Calculations on the S vacancy (V_S) in monoclinic ordered Zr0.5Ti0.5S2 (No. 12) (Wyck. 4i, x/a = 0.12, y/b = 0, z/c = 0.77) with r2SCAN+rVV10 with HSE06 band edges (remark: further charges may be stable) yield a zero phonon line (hole capture at charge +1) of 0.93 eV, a relaxation energy (hole capture at charge +1) of 0.26 eV, a mean phonon energy (hole capture at charge +1) of 33 meV, a lower bound on the Huang Rhys factor (hole capture at charge +1) of 7.8, a classical barrier to nonradiative capture (hole capture at charge +1) of 0.43 eV and an emission peak if radiative (hole capture at charge +1) of 0.67 eV.
With r²SCAN, we obtain for the (100) surface of PtGeSe (Pca21) (ending in GeSe over Pt) a tensile surface stress averaged over directions of -0.4 N/m.
With r²SCAN, we obtain for the complex formed by substitutional Ti on the Hf site and the Hf vacancy (Ti_Hf–V_Hf) in monoclinic HfO2 (remark: Ti_Hf–v_Hf(-4) may not be converged; Ti_Hf–v_Hf can rearrange into a lower defect) a metastable transition level above valence band (-3/-4) of 1.08 eV.
Calculations on substitutional F on the O site (F_O) in orthorhombic MgSO4 (No. 63) (8f lattice site located at 0, 0.25, 0.06) with r2SCAN with HSE06 band edges yield a transition level above valence band (0/-1) of 3.85 eV and a transition level below conduction band (0/-1) of 3.94 eV.